Formula; Symmetry; Case; Functional; Result
hexagonal gallium telluride; -; Lu at the Te position (Lu_Te), 25% Lu; HSE06+D3(BJ); theoretical electronic gap between occupied and empty levels 0.000 eV
Ba₂V₃O₉; P2₁, no. 4; Ti at the vanadium position (Ti_V) (site 3 of 3), 1 in 6; r2SCAN; theoretical electronic gap between occupied and empty levels 1.242 eV
Zr₃NbC₂N₂; P-6m2, no. 187; -; r2SCAN; E_form -1.33 eV/atom
CdGa2Se2Te2; C2; Sb substituting for Te, 1 in 10; HSE06; "theoretical maximum gap around the Fermi energy 0.984 eV; theoretical electronic gap between occupied and empty levels 0.984 eV; total magnetic moment per cell 1 Bohr magnetons; largest atomic spin magnetic moment 0.343 Bohr magnetons"
InGa₂Al₄N₇; R3m, no. 160; C at the N position (C_N) (site 5 of 7), 1 in 21; HSE06; "theoretical electronic gap between occupied and empty levels 0.000 eV; largest atomic spin magnetic moment 0.300 Bohr magnetons"
MgCd₂SSe₂; P3m1, no. 156; -; PBEsol; compression modulus 73 GPa
barium iridate; C2/c, no. 15; -; HSEsol; mean density of states in a window of roughly ±0.4 eV centred on E_F 0.409 states/eV per atom
ordered In₀.₂₅Al₀.₇₅As₀.₇₅Sb₀.₂₅; P3m1, no. 156; (11-20) slab, 6.2 Å film; PBEsol; E_vac − E_CBM 4.50 eV